monoclinic BaZn(SeO3)2 (P2_1/m, No. 11) was studied in PBE, where its formation enthalpy equals -1.44 eV per atom.